First-principles data

[SevenNet-0 (machine-learned potential)] In2GeSTe2 (P3m1): formation energy = -0.3 eV per atom